We ran DFT-HSE06 on lambda-MnO2(0 0 1) surface (t_film = 8.0 Å) (remark: not the ground state) and found that its largest atomic spin magnetic moment is 2.772 μ_B. When Cu8Si3Ge (No. 107) is calculated with DFT-HSE06, the density of electronic states g(E) within roughly 0.4 eV on either side of the Fermi level is 0.248 states/eV per atom.